DFT results

Si vacancy with added 2 H near the interface of pseudomorphic Si0.5Ge0.5 on Si(001), in the silicon, 3.4 Å away from interface 1 by HISS (remark: one site in one model; the same calculation in HSE06 missed its lab check) -> 0/-1 CTL relative to the Si0.5Ge0.5 VBM 0.54 eV
titanium nitride (TiN) (Fm-3m, cubic), interstitial Sn atom by PBEsol on r2SCAN geometries (remark: not checked against measurements; it pushes an atom of N off its site) -> Sn defect formation energy (reference: elemental bulk Sn) 14.73 eV
diamond-cubic Ge (Fd-3m, cubic), O substitutional, expt. lattice, q = -1, C2v by r2SCAN -> ⟨d(O–Ge)⟩ (defect O, 2 neighbors, 64-site cell, 1 k-point) 1.827 angstrom, net spin magnetic moment 1 μB
heavily Zn-doped GaAlAs2 (P-4m2) with 3.12% substitution on the Ga sublattice (3.4×10²⁰ cm⁻³), ordered alloy, periodic dopants in charge state q = 0, undoped lattice parameters from r2SCAN, w/o SOC by LAK on r2SCAN geometries (remark: the same calculation in HSE06 missed its lab check) -> energy upshift ΔE of the fundamental absorption edge 0.124 eV, m*_opt (holes) 0.502 m0, bare plasma energy 0.969 eV
Zn2SnO4 (P4122) with 12.5% of the Zn sites occupied by Al (3.1×10²¹ cm⁻³), charge-neutral periodic doping, site bonded to 6 oxygen atoms, cell fixed to the undoped r2SCAN lattice, no spin-orbit interaction by HSE06 on r2SCAN geometries (remark: this method missed its lab check) -> increase in the optical gap ΔEg,opt (undoped host, rigid bands, equal electron density) 1.940 eV, optical effective mass of the undoped host in the rigid-band approximation at the same electron concentration 0.567 m0, bare plasma energy for the same number of electrons in the rigid bands of the undoped host 2.74 eV
clean c-TaN(100) with a distorted structure, C atom (bonded to H, O and 2 C) of intact adsorbed AlMe2(OiPr), coverage 0.65 × 10¹⁴ cm⁻² by r2SCAN ΔSCF on r2SCAN+rVV10 geometries (remark: not checked against measurements; the thin slab distorts; the surface is metastable, as it has a lower form; the slab is probably too thin, so it may be 0.4 eV off; the hole is probably overscreened in this small cell) -> core-level C 1s binding-energy shift (relative to C bonded to H, O and 2 C in gaseous AlMe2(OiPr), after adding the adsorbate-free surface's work function) -1.18 eV, final-state (screening) part of the C 1s shift (relative to C bonded to H, O and 2 C in gaseous AlMe2(OiPr), after adding the adsorbate-free surface's work function) -1.89 eV
α-cristobalite SiO2(101) with 4.9 single silanols per nm², adsorbed product of the step O-Mo(NtBu)2(NMe2)* + H2O → O-Mo(NtBu)(NHtBu)(NMe2)(OH)* (earlier: Mo(NtBu)2(NMe2)2 binds at O-H and loses NMe2 as HNMe2), coverage 0.61 per nm² by r2SCAN on r2SCAN+rVV10 geometries (remark: the product may have lower forms) -> adsorbate-induced VL shift vs. the surface before adsorption -0.94 eV
titanium silicide (TiSi2) (Fddd, orthorhombic), freestanding (111) thin film (t = 3.1 nm), 50-atomic-layer slab, Si termination on both sides, each truncated 0.28 Å above the underlying Si layer, axes chosen so that a < b < c by r2SCAN (remark: this method missed its lab check on elements' work functions; partly reconstructed from the ideal cut) -> WF 5.03 eV
amorphous In-Zn-O with In:Zn = 1:2, hydroxyl's O at interstitial H (charge +1) by r2SCAN with half a core hole (remark: such values missed their lab check; a learned potential made the glass; some sites aren't minima in HSE06; some sites include a lasting rearrangement of the glass) -> mean O K-edge centroid energy for O bonded to 2 In (3 sites, 528–548 eV window, 1 eV broadening, calibrated against the experimental ZnO peak) 539.87 eV, center of gravity of the O K-edge absorption between 528 and 548 eV, averaged over the 6 sites with 2 In and 1 Zn nearest neighbors (1 eV broadening, calibrated against the experimental ZnO peak) 540.15 eV, center of gravity of the O K-edge absorption between 528 and 548 eV, averaged over the 9 sites with 1 In and 2 Zn nearest neighbors (1 eV broadening, calibrated against the experimental ZnO peak) 539.91 eV, mean O K-edge centroid energy for O bonded to 3 Zn (6 sites, 528–548 eV window, 1 eV broadening, calibrated against the experimental ZnO peak) 540.45 eV, shift in the O K-edge absorption threshold from that of the same atom with no defect, average of 27 sites 2.01 eV, minimum signed shift among 27 sites of the O K-edge NEXAFS onset from that of the same atom in the defect-free cell 1.13 eV
amorphous In-Ga oxide (In:Ga = 1:5), O atom (bonded to 1 In and 2 Ga; 2.33 Å from the defect) at interstitial H (charge +1; as a hydroxyl; nearest metals Ga at 2.3 Å, In at 2.4 Å, Ga at 2.5 Å, In at 2.7 Å and Ga at 2.8 Å) by r2SCAN (remark: such values missed their lab check; a learned potential made the glass) -> ¹⁷O C_Q 5.74 MHz, quadrupolar asymmetry 0.36
1T-HfS2 (monolayer, free-standing), defect: Sn adatom by dielectric-dependent range-separated hybrid r2SCAN (remark: depends on the cell's size; such values missed their lab check) -> (0/−1) CTL above the VBM 2.68 eV, (0/−1) CTL below the CBM 0.37 eV, CTL (0/-1) w.r.t. vacuum -4.81 eV, (−1/−2) CTL above the VBM 3.15 eV, (−1/−2) CTL below the CBM -0.09 eV, CTL (-1/-2) w.r.t. vacuum -4.35 eV
dimerized Si(100)-(2×1) with one terminal Si-H bond per dimer atom, etch step (*Si)2(*SiH)Si• + ClF3(g) → (*Si)2(*SiH)SiF + ClF2(g) (the dangling bond taking F from ClF3), 1.18 nm² supercell by r2SCAN+rVV10 (remark: a structure isn't fully relaxed; its k-points omit Γ, so the gap may be too wide) -> theoretical thin-slab band gap including surface states after the reaction step and removal of any gaseous product 1.65 eV
an O dangling bond (backed by two Hf) with F in place of the O near the interface of amorphous HfO2 on monolayer MoS2, 1.2 Å into the amorphous HfO2 from interface 1 by r2SCAN+rVV10 (remark: one site in one model; shallow levels aren't counted) -> stable charge state across the band gap of monolayer MoS2 0.00 e
cuprite Cu2O, defect pair of a N-on-O substitution and a Zn-on-Cu substitution, ground-state structure at each charge state q by HSE06 (remark: not checked against measurements) -> V_rel (q = 0) 1.0 Å3, slope of the defect formation energy versus biaxial strain in the (001) plane (tensile positive) for charge state 0 -2 meV/%, strain derivative of the defect formation energy for uniaxial stress along [110] (tensile strain positive), charge state 0, minimum over defect orientations -3 meV/%, rate of change of the formation energy with uniaxial-stress tensile strain along [110], q = 0, highest value over orientations 2 meV/%
H out-diffusion at the Si-terminated MnP-type RhSi(011) surface, a, b, c labelled so that b < a < c, most weakly bound adatom of the H layer at 10.1 atoms per square nanometre (8 per cell), all other adatoms left adsorbed, from the lowest-energy site between 2.15 and 4.3 Å deep to the lowest-energy site no deeper than 2.15 Å by BEEF-vdW on rescaled rev-vdW-DF2 geometries (remark: not checked against measurements) -> overall classical barrier height (ZPE excluded) 0.31 eV
tin sulfide (SnS2) (P-3m1, trigonal), 1T, tensile strain along [0001] with all other stresses allowed to relax by r2SCAN+rVV10 -> volume strain εV in tension at ε = 10% 9.3 %, volume strain εV in tension at ε = 11.2% 10.5 %, volume strain εV in tension at ε = 12.5% 11.8 %, volume strain εV in tension at ε = 15% 14.3 %, volume strain εV in tension at ε = 17.5% 16.8 %